First-principles data

HgTe₂Zn (11-20) surface [#160], 6.6 Å slab
functional: PBE
conduction band minimum below the vacuum level: 3.72 eV

BiSbSeTe₂ [#160], two-dimensional crystal, 1 layer thick
functional: PBE+D3(BJ)
remark: doubtful
conduction band minimum below the vacuum level: 4.12 eV

YScAlN3 [P3m1], (11-20) surface, 4.8 Å film
functional: r²SCAN
conduction band minimum below the vacuum level: 2.56 eV

zinc blende aluminium antimonide (110) surface, 4.4 Å slab
functional: TPSS
conduction band minimum below the vacuum level: 3.69 eV
expt.: electron affinity 3.65 eV (single crystal, (110) face, photoelectric threshold minus gap)

NbO₅V (010) surface [#8], 5.6 Å slab
functional: r²SCAN
conduction band minimum below the vacuum level: 4.82 eV

rhombohedral bismuth triselenide, two-dimensional crystal, 1 layer thick
functional: PBEsol+D3
conduction band minimum below the vacuum level: 5.04 eV

zinc blende aluminium arsenide (110) surface [#216], 14.1 Å slab
functional: WC
conduction band minimum below the vacuum level: 4.49 eV
expt.: AlAs (F-43m): electron affinity 3.5 eV (300 K)

GeSe₆Sn₂ [#148], two-dimensional crystal, 2 layers thick
functional: LDA
conduction band minimum below the vacuum level: 5.77 eV

GeTe, sheet
functional: r²SCAN
conduction band minimum below the vacuum level: 3.31 eV

α-quartz SiO2 [P3221], (0001) surface, 7.4 Å film
functional: r²SCAN
conduction band minimum below the vacuum level: 4.82 eV
expt.: SiO2 (amorphous): electron affinity 0.9 eV (298 K)

AsSbSe₂Te [#160], two-dimensional crystal, 2 layers thick
functional: PBE+D3(BJ)
remark: doubtful
conduction band minimum below the vacuum level: 4.79 eV

N₅Sc₃Y₂ (010) surface [#71], 7.0 Å slab
functional: PBE
conduction band minimum below the vacuum level: 3.13 eV

orthorhombic magnesium metasilicate perovskite (100) surface, 7.4 Å slab
functional: PBE
conduction band minimum below the vacuum level: 3.17 eV

CdTe₂Zn (11-20) surface [#156], 6.8 Å slab
functional: PBE
conduction band minimum below the vacuum level: 3.59 eV

AgBr₂K (10-10) surface [#164], 7.3 Å slab
functional: PW91
conduction band minimum below the vacuum level: 3.00 eV

R8 elemental silicon (11-20) surface [#148], hydrogen-terminated film, 16.4 Å thick
functional: PBEsol
conduction band minimum below the vacuum level: 4.10 eV